Computed values

When the (11-20) surface of InAl3As2Sb2 in P3m1 (10.6 Å film) is calculated with optB88-vdW, the EA is 4.04 eV.
We ran r²SCAN on the Be2HgZnTe4 (11-20) surface in P3m1, trigonal (10.4-Å-thick slab) and found that its EA is 3.54 eV.